Calculated properties

crystal  symmetry  system  functional  remark  net spin moment [μB per atom]  measured
cubic LaCoO3  Pm-3m  -  PBE  doubtful  0.29  LaCoO3 (perovskite, pseudocubic): saturation moment per atom = 0.7 μB (10 K, per Co, at 25 kOe in plane; epitaxial film, tensile-strained on SrTiO3/Si(100), SQUID magnetometry)
B₂CoFeNi₂  Fmm2  under uniaxial strain of -2.4% in the [010] direction  PBEsol  -  0.39  -
FeNi₃  Pmmn  -  r²SCAN  -  1.25  Fe0.25Ni0.75 (Pm-3m): saturation moment per atom = 1.22 μB (single crystal, 300 K, atomically ordered, volume magnetization)
B2 FeRh  Pm-3m  -1.5% biaxial strain in the (001) plane  PBEsol  -  2.10  unstrained FeRh (CsCl-type, Pm-3m): saturation moment per atom = 1.85 μB (polycrystal, 52.0 at.% Rh; high-temperature ferromagnetic phase, extrapolated to 0 K, magnetization)
NaCrWS4  P2/m  -  PBEsol  -  0.24  -
Bi₂I₂MnP₂  R-3m  under biaxial strain of -1% in the (0001) plane  LDA  -  0.65  -
Ho₂O₂Te  P-3m1  -  LAK  -  1.58  -
Al₂CoCu  P4/mmm  -  LAK  -  0.18  -
BrPRu  P-6m2  at 0.5 gigapascals  rVV10  -  0.60  -
F₁₀Hg₂MnNi  P2₁/c  -  r²SCAN  -  0.36  -
CaNi6As4  P-6m2  -  PBE  -  0.00  -
N₄Nb₂TaV  P4/mmm  -  PBEsol  -  0.10  -
rutile O₂V  P4₂/mnm  under uniaxial strain of -1.2% in the [001] direction  PBEsol  -  0.33  -
Sr2RuTaO6  P4/mmm  +1.5% uniaxial strain along [110]  LDA  -  0.08  -
CdMnTe2  Cm  +0.75% shear strain between [100] and [010]  PBEsol  -  0.00  -
S₄SnV  P2/m  under uniaxial strain of -0.8% in the [001] direction  LDA  -  0.10  -
Ni₂PbV  Fm-3m  -  PBE  doubtful  0.36  -
MnCoPdNi  Pmm2  -  PBEsol  -  1.55  -
Co₄TaW  F-43m  ferromagnetic  PBE  doubtful  0.21  -
AsEuISr  R3m  applied [1-100]–[0001] shear of +6.75%  WC  -  1.75  -
CrTiCN  Cm  +2% biaxial strain in the (001) plane  PBEsol  -  0.00  -
Co₈Nb₃Ta  R3m  +1.6% axial strain along [0001] at fixed cross-section  PBE  doubtful  0.16  -
AgCoCu  P3m1  -  optB88-vdW  -  0.00  -
HfO₆SrTi₂  R32  -  optB88-vdW  -  0.15  -
L12 Fe₃Pt  Pm-3m  at 12 gigapascals  PBEsol  doubtful  2.02  Fe3Pt (Cu3Au (L1_2) type, ordered, Pm-3m) at ambient pressure: saturation moment per atom = 2.2 μB (extrapolated to 0 K, magnetization)
MoS₄V  P-6m2  under biaxial strain of +3% in the (0001) plane  PBE+D3(BJ)  -  0.13  -
BaNi₂O₈P₂  R-3  -  TPSS  -  0.00  -
Hf₂N₃Ti₂  R3m  -  r²SCAN  -  0.11  -
TaMoRu2Co2  Imm2  -  PBEsol  doubtful  0.13  -
O₆RuSr₂Zr  I4/m  -  MS2  -  0.20  -
CoFe₃Li₄O₈  R-3m  -  vdW-DF-C09  -  0.77  -
CrFeGa₂  P4/mmm  +2.4% axial strain along [110] at fixed cross-section  PBE  -  0.00  -